Computed values

At the HSE06-D3(BJ)//r2SCAN+rVV10 level, Mo(CO)6 adsorbed on a full inhibitor layer of (dimethylamino)trimethylsilane (bound by SiMe3(NMe2) + H* → SiC3H9* + C2H7N; 2.8 per nm²) on non-crystalline SiO$_{2}$ with 4.1 surface OH groups per square nanometer (slab cell with a surface area of 1.45 nm²) (remark: not checked against measurements; one patch of a glass that a learned potential made; the slab has a lower form) shows a molecular adsorption energy (negative if bound) of -0.62 eV.